| formula | space group | functional | Debye temperature from elastic constants [K] |
|---|---|---|---|
| Mg2HgSe2Te | Cmc21, No. 36 | PBEsol | 176.7 |
| ZrO2 | Pbcn | HISS | 536.0 |